crystal & system & theory & remark & polarization switching barrier [meV per 10-atom cell] \\
\hline
CuInP2Se6 (monolayer, CuInP2S6-type) & biaxial strain ε = +1%, uniform polarization switching, fixed cell & DFT-PBEsol & not checked against measurements & 83.18 \\